Simulation summary

β-phase Ga₂O₃(010) surface after hydroxylation, with areal densities of 5.8 nm⁻² for terminal OH and 5.8 nm⁻² for bridging OH, reaction O-InEt2* + H2O → O-InEt(OH)* + C2H6 (co-reactant's ligand exchange; following O-H* + InEt3 → O-InEt2* + C2H6; the grafted In is bonded to one O and two OH of the surface), 1.37 nm² surface cell by r2SCAN+rVV10 (remark: the saddle covers only a later part of the step) => d(In–O) at the TS (bond formed) 2.37 angstrom, d(H–O) at the TS (bond formed) 0.97 angstrom, d(H–C) at the TS (bond formed) 1.37 angstrom, R(O-H) in the transition-state geometry, shorter of the two bonds broken 1.28 angstrom, TS bond length of the longer of the two O–H bonds that are cleaved 2.99 angstrom, d(In–C) at the TS (bond cleaved) 2.39 angstrom